Calculated properties

| compound | symmetry | case | functional | result |
|---|---|---|---|---|
| B2S2O9 | C2 | electrons | r2SCAN+SOC | absolute Seebeck coefficient S(T = 900 K) at doping level N = 1e+18 cm⁻³ -582 μV/K; absolute Seebeck coefficient S(T = 900 K) at doping level N = 1e+19 cm⁻³ -385 μV/K; absolute Seebeck coefficient S(T = 900 K) at doping level N = 1e+20 cm⁻³ -196 μV/K; absolute Seebeck coefficient S(T = 900 K) at doping level N = 1e+21 cm⁻³ -52 μV/K |
| strontium oxide SrO3 | #41 | - | r2SCAN meta-GGA | single-axis rms displacement u_rms (Sr, 298 K) 0.112 Å; single-axis rms displacement u_rms (O, 298 K) 0.128 Å |